Cu4KAs2 (R-3m)
functional: r²SCAN
plasma frequency for light polarized along a: 4.82 eV
intraband plasma frequency for b-axis polarisation: 4.82 eV
c-axis plasma frequency: 0.43 eV